| Compound | Space group | Functional | Remark | Energy of mixing from AgPbTeF and LiPbTeF in the P4/nmm structure [meV/atom] |
|---|---|---|---|---|
| LiAg3Pb4Te4F4 | I-42m | vdW-DF-cx | doubtful: it includes the strain energy of another functional's geometry | -0.091 |